First-principles data

We ran DFT-PBEsol on the (110) surface of CoFe (Pm-3m) (7.7 Å film) (remark: doubtful: the cells may differ in a second way, such as a distortion that only some of them made, so their differences needn't come from the stated change) and found that its mean nearest-neighbor separation is 2.363 angstrom, its vertical distance between the film's topmost and bottommost nuclei is 6.341 angstrom and its shortest interatomic distance d_min is 2.319 angstrom.